Simulation summary

## the aqueous cleavage of the Si-H bond of SiH(SiH3)(OH)-H (a cluster model of silicon) by HF, 3 further explicit waters, etchant at 1 mol/L, associative path
B3LYP-D4/C-PCM results
remark: this method missed its lab check
Gibbs energy rise at 25 °C (between the two points that set ωB97M-V's barrier): 73.7 kJ/mol

## Ge dangling bond backed by two Si and one Ge near the interface of SiO$_2$ on relaxed Si$_{0.5}$Ge$_{0.5}$(001), 0.5 Å into the Si0.5Ge0.5 from interface 2, total charge 0, reaction: Ge-H → H in one of that atom's back bonds
HSE06 + transition-state theory with a kT/h prefactor results
remark: one path at one site in one model; this method missed its lab check
log10 of the zero-point-corrected forward rate per second (at 125 °C): -5.3
log10 of the zero-point-corrected forward rate per second (at 400 °C): 2.4